According to r2SCAN with semicore states, a Zn atom (bonded to 4 O at 1.92 to 2.02 Å) in a-Ga-Zn-O (cation ratio Ga:Zn = 1:5) (pristine structure from quench run 3) (remark: such values missed their lab check; a learned potential made the glass) has a ⁶⁷Zn quadrupolar coupling constant C_Q of 19.8 MHz.

According to HSE06 on r2SCAN geometries, a Zn atom (bonded to 4 O; 3.84 Å from the defect) at interstitial H (charge +1; as a hydroxyl; nearest metals Zn at 2.4 Å, Zn at 2.5 Å, Zn at 2.6 Å, Zn at 3.2 Å and Zn at 3.2 Å) in a-Ga-Zn-O (cation ratio Ga:Zn = 1:2) (remark: such values missed their lab check; a learned potential made the glass) has a ⁶⁷Zn quadrupolar coupling constant C_Q of 32.8 MHz.